- SiMe3Cl adsorbed on fluorinated rutile TiO2(110), with 5.2 terminal F and 5.2 bridging F per nm², molecular adsorbate, areal density 0.87 nm⁻²: r2SCAN+rVV10 (remark: the surface is metastable, as it has a lower form) closest nonbonded contact between adsorbate Cl and surface Ti 4.07 Å